InSb (F-43m) with Ge replacing 3.12% of the In atoms (4.5×10²⁰ cm⁻³), periodic doping, neutral charge state, lattice vectors held at pristine r2SCAN+rVV10 values, SOC off; HSE06 on r2SCAN geometries (remark: this method missed its lab check); computed band gap change of the undoped host at the same electron concentration in a jellium background -0.012 eV
the transition state in the aqueous cleavage of the Ge-H bond of Ge(SiH3)3-H (a cluster model of SiGe) by water (helped by NH3), 3 further explicit waters, etchant at 1 mol/L, direct path with no adduct; at this point: Ge-O forms, Ge-H breaks and H transfer; B3LYP-D4/C-PCM; d(Ge–H) for the bond to the leaving group 2.059 Å; unsigned wavenumber of the imaginary mode 1198 cm-1; incipient Ge–O bond length 1.974 Å; angle between the forming bond and the leaving-group bond 178 deg